DFT results

crystal & space group & theory & remark & result \\
\hline
monoclinic RbTl$_{3}$Cr$_{2}$O$_{8}$ & P2$_{1}$/m, #11 & DFT-r2SCAN & - & high-frequency dielectric constant ε$_{∞}$ (r2SCAN) 4.28 \\
orthorhombic SrMg$_{4}$Sb & Cmcm, #63 & phonons alone in r²SCAN, at 300 K & - & electron mean free path λ at 300 K (r2SCAN) 12.1 nm \\
cubic SrCaHg$_{2}$ & Fm-3m, #225 & DFT-r2SCAN & - & transparency bandwidth above the lowest plasmon energy 0.00 eV; width of the spectral range with hyperbolic behavior 0.00 eV; chroma C* 8; color coordinate L* 84; colour coordinate a* 6; b* color value (+ yellow, − blue) 6 \\
LiNbWO6 & R3 & DFT-HSE06 & - & calculated direct band gap 4.49 eV \\
tetragonal Hf$_{2}$AuSb$_{3}$ & P-4m2, #115 & anisotropic Eliashberg theory in PBEsol & - & superconducting transition temperature from anisotropic Eliashberg theory 1.0 K \\
cubic Ni$_{3}$Al$_{7}$ & Im-3m, #229 & DFT-r2SCAN & - & formation energy from the elements -0.45 eV atom⁻¹ \\
hexagonal Ti$_{3}$Co$_{3}$BeB$_{2}$ & P-62m, #189 & DFT-r2SCAN & the magnetic order is undecided & magnetic moment 0.06 μ_B/atom \\
orthorhombic potassium auride & Cmcm, #63 & r²SCAN+rVV10 & - & crystallographic density D$_{x}$ 6.30 g/cm³; cohesive energy 2.63 eV atom⁻¹ \\